{"formula": "magnesium metasilicate ilmenite", "xc": "HSE06+BSE", "index of refraction at 589 nm (excitons included)": 1.792, "lab value": "MgSiO3 (enstatite): refractive index = 1.65 (approximate average index)"}
{"formula": "Ga₃ScZn₂O₈", "sg": "R3̄m", "xc": "G0W0+BSE", "index of refraction at 589 nm (excitons included)": 1.978}
{"formula": "SrBa₂S₃", "sg": "P3̄m1", "xc": "HSE06+BSE", "index of refraction at 589 nm (excitons included)": 2.425}
{"formula": "Ba2InO3Br", "sg": "P4/nmm", "case": "+2% biaxial strain in the (001) plane", "xc": "G0W0+BSE", "index of refraction at 589 nm (excitons included)": 2.089}